DFT results

According to PBEsol, Pd7Ir (space group Fm-3m) has a density of electronic states g(E) within roughly 0.2 eV on either side of the Fermi level of 1.760 states/eV per atom, a VRH shear modulus G of 70.59 GPa, an aggregate Young's modulus Y (VRH) of 191.9 GPa, an elastic stiffness coefficient c11 of 280.3 GPa, an elastic stiffness coefficient c12 of 199.9 GPa and an elastic stiffness coefficient c44 of 102.8 GPa.